Calculated properties

surface reaction CH₃NH₂(a) → CH₃(a) + NH₂(a) on NiSi(010) terminated by both Ni and Si atoms (cell with b < a < c) by harmonic transition-state theory on optB88-vdW//rev-vdW-DF2 (remark: the same calculation in rev-vdW-DF2 missed its lab check on barriers) => log10 kf(200 °C) in s⁻¹ -5.4, log10 kf(300 °C) in s⁻¹ -2.0, log10 kf(400 °C) in s⁻¹ 0.4, log10 of the reverse rate constant in s⁻¹ at 300 °C, per site at unit coverages -10.1, log10 γ at 300 °C, γ = reaction probability per gas-surface collision -7.2
elemental silicon-I, Geᵢ, total magnetization (μB): 0 for q = 0, 1 for q = -1 by DD-r2SCAN => (0/-1) level relative to the valence band maximum 1.07 eV, (0/-1) level's depth below the conduction band minimum 0.07 eV
atomic Ta adsorbed on Al-terminated Al3Ta(110) by r2SCAN+rVV10//rev-vdW-DF2 (remark: the same calculation in rev-vdW-DF2 missed its lab check) => ΔE_form vs. Ta(s) 2.41 eV
H atom transfer from adsorbed C₂H₅ to the Si-terminated NbSi₂(101̄2) surface, leaving CH₃CH* by optB88-vdW//rev-vdW-DF2 (remark: not checked against measurements) => reaction energy with each species adsorbed separately 0.13 eV